DFT results

Pd$_{6}$BiSe (space group R$\bar{3}$m) / r2SCAN / 400–700 nm absorption cross section per volume of a sphere in water in the small-particle limit: 16 μm²/μm³ / 700–1350 nm absorption cross section per volume of a sphere in water in the small-particle limit: 5.8 μm²/μm³
Ca$_{5}$InGa$_{4}$ (space group P4/mmm) / r2SCAN / 400–700 nm absorption cross section per volume of a sphere in water in the small-particle limit: 25 μm²/μm³ / 700–1350 nm absorption cross section per volume of a sphere in water in the small-particle limit: 5.4 μm²/μm³
Sc$_{2}$MgZn$_{3}$ (space group P$\bar{3}$m1) / r2SCAN / 400–700 nm absorption cross section per volume of a sphere in water in the small-particle limit: 17 μm²/μm³ / 700–1350 nm absorption cross section per volume of a sphere in water in the small-particle limit: 7.8 μm²/μm³
Ag$_{5}$Al (space group P2/m) / r2SCAN / 400–700 nm absorption cross section per volume of a sphere in water in the small-particle limit: 22 μm²/μm³ / 700–1350 nm absorption cross section per volume of a sphere in water in the small-particle limit: 1.9 μm²/μm³
Ba$_{2}$AuIn$_{3}$Ga$_{4}$ (space group P$\bar{4}$m2) / r2SCAN / 400–700 nm absorption cross section per volume of a sphere in water in the small-particle limit: 15 μm²/μm³ / 700–1350 nm absorption cross section per volume of a sphere in water in the small-particle limit: 5.9 μm²/μm³
CuAu$_{6}$In (space group Amm2) / r2SCAN / 400–700 nm absorption cross section per volume of a sphere in water in the small-particle limit: 26 μm²/μm³ / 700–1350 nm absorption cross section per volume of a sphere in water in the small-particle limit: 1.7 μm²/μm³
Hf$_{2}$Pd$_{3}$ (space group C2/m) / r2SCAN / 400–700 nm absorption cross section per volume of a sphere in water in the small-particle limit: 14 μm²/μm³ / 700–1350 nm absorption cross section per volume of a sphere in water in the small-particle limit: 7.9 μm²/μm³
YAg2Sn3Se6 (space group C2/m) / r²SCAN+rVV10 / 400–700 nm absorption cross section per volume of a sphere in water in the small-particle limit: 6.7 μm²/μm³ / 700–1350 nm absorption cross section per volume of a sphere in water in the small-particle limit: 3.3 μm²/μm³